Simulation summary

Formula	Symmetry	Case	Theory	Result
PbFCl-type TbOCl(100) surface	-	5.8-Å-thick slab	HSE06	VBM depth below vacuum 6.49 eV
HfTiNb₂Ge₂(100) surface	I4mm	5.7-Å-thick slab	r2SCAN	WF 4.02 eV